La3B2N4 (Immm): calculated and measured properties

Density: calculated: PBE 6.37 g/cm³; r2SCAN 6.4 g/cm³; r²SCANh 6.43 g/cm³; optB86b-vdW 6.48 g/cm³; r²SCAN+rVV10 6.46 g/cm³ | measured: 6.43 g/cm³ (orthorhombic, single crystal, calculated from X-ray cell, X-ray diffraction); 6.42 g/cm³ (orthorhombic, calculated from X-ray cell, X-ray diffraction)